DFT results

Task: estimate the HSE06 on r2SCAN geometries result for an O atom (bonded to 1 In, 1 Ga and 1 Zn; to 2 In and 1 Ga without the defect; 2.87 Å from the defect) at an O vacancy holding one H (charge -1; as H on metal; the missing O was bonded to 2 In and 1 Zn; nearest metals Zn at 1.8 Å, In at 2.3 Å, In at 2.3 Å, Ga at 3.2 Å and Ga at 3.7 Å) in amorphous InGaZnO4 of low density (4.75 g/cm³) (remark: such values missed their lab check; a learned potential made the glass; metals trap two of the electrons, and in HSE06 such forms are almost never as stable as charge +1; the sign means little, as η is near 1).
Answer: C_Q (e²qQ/h) of ¹⁷O 5.24 MHz